ZnMn3Te4 (R3m) by HSE12s (remark: not the ground state) => calculated bandgap 1.77 eV
Rb5TlC2O6F2 (Pm) by SevenNet-0 (machine-learned potential) (remark: doubtful: the cell and its end members may not have kept one structure) => ΔE_mix vs. P63/m Tl3CO3F and P63/m Rb3CO3F -9.804 meV/atom
rubidium hexachlorotitanate (P-3m1) by LAK => calculated direct band gap 2.623 eV
Ga2Se2Te (Immm) by LDA => softest optical mode frequency at q = 0 (negative if unstable) -98.22 cm-1
Y3N2 (P-3m1) by HSE06 => calculated bandgap 0.00 eV
Nb2Ni (Fmmm) by AM05 => atomic volume 15.2 Å³ per atom
TaWSe2Te2 (P3m1), +1% isotropic strain within the (0001) plane by r²SCAN+rVV10 => average DOS within approximately ±0.2 eV of the Fermi level 0.480 states/eV per atom, E_strained − E_unstrained 2.749 meV/atom, average of the two in-plane principal stresses (tension taken as positive) 1.802 GPa
MgSc3O (Pm-3m) by TM => calculated bandgap 0.00 eV
AlBPSb (P3m1), -1% isotropic strain within the (0001) plane by r2SCAN => perpendicular strain ε⊥ along the (0001) normal 0.260 %
NaLiMgS2 (I-4m2) by PBEsol => enthalpy of formation -1.23 eV per atom
VIr2Rh (P4/mmm), +1% isotropic strain within the (110) plane by r2SCAN => softest optical mode frequency at q = 0 (negative if unstable) 96.67 cm-1
perovskite potassium tantalate, +1.5% isotropic strain within the (110) plane by HSE06 => calculated bandgap 3.38 eV; vs experimental value: unstrained KTaO3 (Pm-3m): band gap = 3.42 eV
CaIrSn (P4/nmm), P = 1.5 GPa by HSE06 => softest optical mode frequency at q = 0 (negative if unstable) 94.16 cm-1
Lu3Zr (Pm-3m), lattice parameters set to Sc3Zr values by MACE-MPA-0 (machine-learned potential) (remark: without LO-TO splitting) => highest Γ-point phonon frequency 100 cm-1
Sc4AsSb2Bi (P2/m), -3.6% biaxial strain in the (001) plane, other dimensions held by HSE06 => calculated bandgap 0.00 eV
H4NI (P4/nmm) by r²SCAN+D3(BJ) => softest optical mode frequency at q = 0 (negative if unstable) 50.93 cm-1